First-principles data

compound & space group & system & method & E$_{vac}$ − E$_{F}$ [eV] \\
\hline
Mn$_{5}$Ge$_{2}$ & Ibam & (110)-oriented surface, outermost layer Mn, subsurface Ge & r²SCAN & 4.38 \\